compound  symmetry  case  method  remark  result
reaction NH* → H* + N* on Ni/Si-terminated NiSi(010) (axes b < a < c)  -  -  rev-vdW-DF2  this method missed its lab check  reaction barrier measured from the adsorbed reactant 1.35 eV
CF₂C(O)O on Rh(211)  -  -  rev-vdW-DF2  -  Bader charge on the adsorbate (net) -0.85 e; ΔΦ upon adsorption (1 adsorbate per 1.07 nm²) 0.41 eV; top harmonic vibrational frequency of the adsorbed species 1427 1/cm
T-phase (P42/nmc) ZrO₂ (101) film with 3 layers of metal ions and vacuum on both sides  -  indexed with a = 3.6 Å, b = 3.6 Å, c = 5.2 Å, no adsorbates  r2SCAN+rVV10  not checked against measurements  surface excess stress parallel to the cell edge of length 7.19 Å (positive values indicate tension) 5.51 N/m; surface stress τ transverse to the 7.19 Å unit-cell edge (τ > 0 tensile) 4.46 N/m; surface shear stress magnitude along the 7.19 Å cell vector 0.03 N/m
sublimation Al(tmeda)H3(s) → Al(tmeda)H3(g)  -  polymeric chains, space group P21/c, 4 formula units in the primitive cell  rev-vdW-DF2  this method missed its lab check on differences between like compounds; this functional's sublimation energies depend on the pseudopotentials  vibrationless sublimation energy Δ_subE at 0 K 120.6 kJ mol⁻¹; latent heat of sublimation at 298 K 113.3 kJ mol⁻¹
CH₃C(CH₂)(CH₃)N(ads) → CH₃C(CH₃)N(ads) + CH₂(ads) on TaSi₂(101̄2) with Si termination  -  -  harmonic transition-state theory on RPBE//rev-vdW-DF2  the barrier may be far too high, as the path may not begin at the reactant's lowest pose  log10(k_1/s⁻¹), forward step, T = 200 °C 1.3; log10(k_1/s⁻¹), forward step, T = 300 °C 3.5; log10(k_1/s⁻¹), forward step, T = 400 °C 5.0
tetragonal (P42/nmc) HfO2 with Y on 3.12% of the cation sites and Ta on 3.12% of the cation sites  -  stress-free, one quasi-random Hf30YTaO64 cell  DFT-PBEsol  not checked against measurements  shortest lattice parameter of the pseudocubic cell 5.051 Å; intermediate pseudocubic lattice constant 5.056 Å; longest pseudocubic lattice parameter 5.175 Å
the reactant complex of the gas-phase reaction Si(OCH3)3(CH2CH2CH3) + Si(OH)2(OSiH3)2 → Si(OCH3)2(CH2CH2CH3)(OSi(OH)(OSiH3)2) + CH3OH  -  singlet; second reactant: a molecular model of a geminal silanol; surface modeled: silica  r2SCAN-D4//ωB97X-D3(BJ)  not checked against measurements  H(298 K) − ΣH(free reactants, 298 K) -50.4 kJ mol⁻¹
gaseous tris(ethylcyclopentadienyl)yttrium (Y(EtCp)3)  -  C atom (bonded to H, 2 C and Y; C-C 1.41 Å, C-Y 2.73 Å; one of 6 alike), free molecule  r2SCAN on r2SCAN+rVV10 geometries  -  Bader effective charge of carbon in the ground state -0.19 e; final-state partial charge on C from Bader analysis, including the charge of the core hole -1.26 e
H-terminated Si₀.₅Ge₀.₅(100)-(2×1) (one H per dimer atom)  -  reaction Si-H* + SiHCl3 → Si-Cl* + SiH2Cl2, 1.22 nm² periodic slab model  HSE06-D3(BJ)//r2SCAN+rVV10  r2SCAN+rVV10 missed its lab check on barriers; one random arrangement of the alloy  activation barrier from the adsorbed state 1.48 eV; transition-state energy relative to the separated reactants 1.00 eV
amorphous InGaZnO4 of low density (4.75 g/cm³)  -  O atom (bonded to 1 In and 2 Ga at 1.81 to 2.13 Å), defect-free, quenched sample 7  HSE06 on r2SCAN geometries  such values missed their lab check; a learned potential made the glass  ¹⁷O QCC (C_Q) 4.96 MHz
amorphous oxide with a metal composition of In:Ga:Zn = 2:3:1  -  O atom (bonded to 1 In and 2 Ga; to 1 In, 2 Ga and 1 Zn without the defect; 2.48 Å from the defect) at an O vacancy (charge 0; the missing O was bonded to 2 In and 1 Ga; nearest metals In at 2.2 Å, In at 2.3 Å, Ga at 2.9 Å, In at 3.0 Å and Zn at 3.4 Å)  DFT-r2SCAN  not checked against measurements; a learned potential made the glass; it may ionize in a larger cell; with the core hole its sign may differ  initial-state chemical shift of the O 1s binding energy from its mean in the defect-free film 0.40 eV; initial-state contribution to the O 1s binding energy shift, referenced to the same atom with no defect present 0.22 eV
ZrO₂ (polar orthorhombic Pca2₁) doped with Pb on 3.12% of the cation sublattice and charge-balanced by vacancies on 1.56% of O sites  -  fully relaxed, one Zr₃₁PbO₆₃ SQS, lowest unconstrained polarization switching pathway found for 32 f.u.  DFT-PBEsol  not checked against measurements  ferroelectric switching barrier 37.3 meV per formula unit
an isolated pair of neutral Be and Sn atoms  -  lowest electronic state found, spin-unrestricted  scalar-relativistic r2SCAN  -  2M_S at R = 0.9 Å 2; 2M_S at R = 1 Å 2; 2M_S at R = 1.1 Å 2; 2M_S at R = 1.2 Å 2; 2M_S at R = 1.3 Å 2; 2M_S at R = 1.4 Å 2
amorphous Ga-Zn-O with Ga:Zn = 2:1  -  O atom (bonded to 2 Ga and 1 Zn at 1.81 to 2.04 Å), non-defective cell, melt-quench realization 1  r2SCAN with semicore states  such values missed their lab check; a learned potential made the glass; the sign means little, as η is near 1  ¹⁷O QCC (C_Q) -5.36 MHz
amorphous oxide with a metal composition of In:Ga:Zn = 2:1:2  -  O atom (bonded to 4 In at 2.12 to 2.25 Å), non-defective cell, melt-quench realization 1  DFT-r2SCAN  such values missed their lab check; a learned potential made the glass  ¹⁷O QCC (C_Q) 1.22 MHz; η (EFG) 0.81
amorphous Ga2O3  -  O atom (bonded to 3 Ga; 2.84 Å from the defect) at interstitial H (charge -1; as a hydroxyl; nearest metals Ga at 2.2 Å, Ga at 2.7 Å, Ga at 3.0 Å, Ga at 3.2 Å and Ga at 3.3 Å)  LAK on r2SCAN geometries  such values missed their lab check; a learned potential made the glass; metals trap two of the electrons, and in HSE06 such forms are almost never as stable as charge +1; includes a lasting rearrangement of the glass  ¹⁷O QCC (C_Q) 5.66 MHz
aqueous conversion of [Pb(OH)(H2O)4]⁺ (roughly square pyramidal, singlet) to [Pb(OH)(H2O)]⁺ (bent, singlet)  -  balanced with H2O(l)  r2SCAN-D4/SMD//B3LYP-D4 with no outer waters  not checked against measurements  change in standard Gibbs free energy at 25 °C 8.5 kJ mol⁻¹
AlLa  #63  r²SCAN geometry, cell setting with c < b < a  r2SCAN + Boltzmann transport with a constant mean free path  not checked against measurements  orbital MR (B ⊥ I, Bλ = 100 T nm, three-axis average) 5.5 %; orbital MR (B ⊥ I, Bλ = 1000 T nm, three-axis average) 120 %; orbital Δρ_∥/ρ_0 averaged over three axes at Bℓ = 100 T·nm 1.9 %; orbital Δρ_∥/ρ_0 averaged over three axes at Bℓ = 1000 T·nm 23 %
bare rutile-phase SnO₂(110) slab  -  reaction Sn* + NbF5(g) → [1 Nb in Sn's place, with 1 F adsorbed]* + SnF4(g) at a top Sn atom (originally bonded to 5 O), in-plane supercell area: 1.29 nm2  r2SCAN+rVV10  not checked against measurements; sensitive to the slab's thickness  energy change of the conversion reaction 0.75 eV
bare (101̄0) face of hexagonal wurtzite ZnO  -  in-plane supercell area: 1.34 nm2  HSE06//r2SCAN+rVV10  -  VBM of the upper half of the slab vs. vacuum -6.70 eV; LUMO level of the upper half of the slab relative to vacuum -4.17 eV
amorphous SiO₂ slab with an areal density of 4.1 OH per nm²  -  etch step (*O)SiF3 + HF(g) + NH3(g) → *OH + NH3(g) + SiF4(g) (HF breaking the last Si-O back bond, with NH3 as the proton's relay; once the site has reacted with 2 HF), initial first coordination shell of one Si: F at 1.56, 1.57, 1.57 Å and O at 1.60 Å, in-plane cell area 1.45 nm²  transition-state theory on ωB97M-V//r2SCAN+rVV10 with a CCSD(T) cluster correction  r2SCAN+rVV10 missed its lab check on barriers; one patch of a glass that a learned potential made; one site of one small amorphous model; the products lie above the transition state; the surface is metastable, as it has a lower form  log10 of the unimolecular rate constant in s⁻¹ at 25 °C, intermediate to transition state 5.3; log10 of the unimolecular rate constant in s⁻¹ at 250 °C, intermediate to transition state 8.8; log10 of the unimolecular rate constant in s⁻¹ at 600 °C, intermediate to transition state 10.8
an O vacancy near the interface of Al2O3 on Ga-terminated GaAs(001)  -  0.1 Å into the amorphous Al2O3 from interface 1, the upper cation-terminated (001) face of GaAs against Al2O3, total charge 0, reaction: the O vacancy + H2 → 2 H on its cations  RPBE  one path at one site in one model; not checked against measurements  E_a,fwd 0.43 eV; reverse activation energy 1.23 eV; reaction energy (negative = exothermic) -0.80 eV
gas-phase dissociative ionization e⁻ + Te(vinyl)2 → Te(vinyl)⁺ + C2H3 + 2 e⁻  -  -  B2GP-PLYP-D3(BJ)//ωB97X-D3(BJ)  not checked against measurements  0 K thermochemical limit for the reaction 10.82 eV
an N vacancy near the interface of Si3N4 on the polar faces of GaN  -  3.3 Å into the GaN from interface 2, the N face, (000-1), of GaN against Si3N4, at a site bonded to 4 Ga, Fermi level at the VBM of GaN, against N2 molecules  DFT-r2SCAN  one site in one model; not checked against measurements  defect formation energy E_f for q = +3 1.34 eV; defect formation energy E_f for q = +2 1.43 eV; defect formation energy E_f for q = +1 1.53 eV; defect formation energy E_f for q = 0 3.78 eV; defect formation energy E_f for q = -1 6.18 eV
HfO₂ (polar orthorhombic Pca2₁) doped with Ca on 9.38% of the cation sublattice and charge-balanced by vacancies on 4.69% of O sites  -  0 GPa, Hf₂₉Ca₃O₆₁ quasirandom supercell, single configuration  r2SCAN+rVV10  the polar phase is strongly distorted; a more distorted form of the stress-free polar phase is lower  Z*(Ca), mean 2.53 e; Z*(Hf), mean 5.11 e; Z*(O), mean -2.55 e
hafnium substituting for a single silicon atom 0.6 Å beneath the nickel-terminated (100) surface of delta-Ni₂Si  -  indexed with b < a < c  rev-vdW-DF2  -  h_Hf above the clean-surface top atomic plane -0.77 Å; shift of Hf from its lattice site 0.27 Å; d_min(Hf–Ni) 2.48 Å; atoms-in-molecules (AIM) charge of hafnium 1.35 e; largest shift in a host atom's position 0.67 Å
bare Cu(111)  -  surface Cu atom (bonded to 9 Cu, and to I of the adsorbate; level with the adsorbate-free surface's top heavy atom; one of 6 alike) beside intact adsorbed ZrI4, coverage 1.14 per nm²  PBEsol ΔSCF on r2SCAN+rVV10 geometries  its lab check passed, but had no case like this  E_B(Cu 2p3/2) (E_F = 0, calibrated to one experimental line) 932.69 eV; Cu 2p3/2 BE shift from the substrate signal -0.12 eV
HfO₂  #29  interstitial carbon (Cᵢ)  r2SCAN with HSE06 band edges  a lower state may be missing; an unsure finite-size correction; the host's gap may be too narrow  trap level E_t − E_v (2+/4+) 2.44 eV; trap depth E_c − E_t (2+/4+) 3.65 eV
wurtzite ZnO with 8.33% Ca on the cation sublattice  -  (0001) epitaxial film, +3% biaxial strain, alloy modeled by one Zn₄₄Ca₄O₄₈ SQS  DFT-PBEsol  not checked against measurements  basal-plane static dielectric constant at fixed strain 10.33; static dielectric tensor component ε_33 at fixed strain 11.92
bare TiN(100)  -  reaction [C6H13S]* + Ru(tmm)(CO)3 → [C6H13S]Ru(tmm)(CO)2* + CO (Ru(tmm)(CO)3 = tricarbonyl(trimethylenemethane)ruthenium) at a full inhibitor layer of hexanethiol (bound by HexSH → C6H13S* + ½ H2; 5.6 per nm²), 1.78 nm² cell, gas at 10 Pa  transition-state theory on rev-vdW-DF2//r2SCAN+rVV10  not checked against measurements; from a constrained structure, not a true saddle; its electronic state is in doubt; the final products' energy is unknown; with estimated vibrations  common logarithm of the net per-site reaction rate in s⁻¹ at 150 °C, competition from other reactions ignored -82.3; common logarithm of the net per-site reaction rate in s⁻¹ at 250 °C, competition from other reactions ignored -67.0; common logarithm of the net per-site reaction rate in s⁻¹ at 350 °C, competition from other reactions ignored -56.6
[Cd(H₃SiO₄)(H₂O)₅]⁺(aq)  -  octahedral, singlet, ligand bound by 1 O, protonated at O ×3; ligand, in any protonation state: silicate  B3LYP-D4/C-PCM with no outer waters  -  largest harmonic wavenumber 3830 1/cm
gas-phase reaction GeEt2 → GeHEt + C2H4  -  -  transition-state theory on CCSD(T)//PBE0-D3(BJ)  not checked against measurements; the saddle lies below the separated products  decadic logarithm of k∞ in s⁻¹ at a temperature of 200 °C 4.9; decadic logarithm of k∞ in s⁻¹ at a temperature of 300 °C 6.4; decadic logarithm of k∞ in s⁻¹ at a temperature of 400 °C 7.4